DFT results

The removal of one surface atom as AlI(g) on bare Al(110) following iodine adsorption, 4.4 × 10¹⁴ cm⁻² I added (cell area 0.90 nm²) was studied in r²SCAN+rVV10 (remark: not checked against measurements; an upper bound), where its removal energy at the easiest site found, with any ligands taken from the surface equals 2.91 eV.

Within rev-vdW-DF2//r²SCAN+rVV10, the removal of one surface atom as GeF4(g) on initially bare Si0.5Ge0.5(100), with buckled dimers (p(2×2)), after adsorbing 13.1 F per nm² (1.23 nm² cell) (remark: not checked against measurements; a rebuilt layer, which a real surface needn't reach; an upper bound; one random arrangement of the alloy) is found to have a removal energy at the easiest site found, with any ligands taken from the surface of 4.60 eV.

The removal of one surface atom as SiCl(g) on silicon (100)-(2×1) whose dimers each hold one OH and one hydrogen, all OH on the same side of the row, after 0.8 OH per nm² are replaced by chlorine (cell area 1.18 nm²) was studied in rev-vdW-DF2//r²SCAN+rVV10 (remark: not checked against measurements; an upper bound), where its removal energy at the easiest site found, with any ligands taken from the surface equals 5.74 eV.

The removal of one surface atom as H2O(g) on rearranged form of bare monoclinic HfO2(001), after adsorbing 5.7 HBr per nm² (1.05 nm² cell) was studied in RPBE//r²SCAN+rVV10 (remark: not checked against measurements; a rebuilt layer, which a real surface needn't reach; an upper bound), where its removal energy at the easiest site found, with any ligands taken from the surface equals 0.41 eV.